{"formula": "Si–N bond cleavage in Si(CH3)(NH2)2-NHSiH3 (SiCN cluster model) by OH⁻ and N(CH3)4⁺ in aqueous solution", "case": "3 additional explicit water molecules, 1 M preassociated etchant, associative pathway", "xc": "ωB97M-V/SMD//B3LYP-D4", "remark": "this method missed its lab check", "electronic complexation energy (reactant complex minus separated reactants) [kJ/mol]": -43.4, "ΔE‡_el (separated reactants → TS1, Si-O bond formation) [kJ/mol]": -2.9, "relative electronic energy of the adduct intermediate (separated reactants set to zero) [kJ/mol]": -38.2, "ΔE(TS2, Si–N cleavage + H transfer) vs. separated reactants [kJ/mol]": -3.9, "relative electronic energy of the product complex (separated reactants set to zero) [kJ/mol]": -88.1}
{"formula": "aqueous In-O scission with HF as the etching species (In(OH)F(H2O)-OIn(OH)2(H2O) cluster for In2O3)", "case": "3 additional explicit waters, etchant concentration 1 mol/L, via initial coordination of the entering group to the metal", "xc": "ωB97M-V/SMD//B3LYP-D4", "remark": "this method missed its lab check; includes the metal's uptake of water; the metal may hold too few waters; forms with a further bridge, which can be much lower, were left out", "electronic complexation energy (reactant complex minus separated reactants) [kJ/mol]": -156.9}